Calculated properties

Zr2Co2Zn in Immm; r2SCAN meta-GGA; states at the Fermi level: 0.59 per eV per atom
Y2Ir2In in C2/c; r2SCAN meta-GGA; states at the Fermi level: 0.72 per eV per atom
La4As2Cl3 in P-3m1; r2SCAN+rVV10; absorption of a small sphere in water (400 to 700 nm): 13 μm²/μm³; absorption of a small sphere in water (700 to 1350 nm): 28 μm²/μm³
YAsS3 in Ama2; r2SCAN+rVV10; formation energy: -1.22 eV per atom